Computed values

Si: the Si(001) surface with 1 Cl, 1 Ge and 3 Si added, structure 9f9862 by r2SCAN => net change in energy since the start -2.20 eV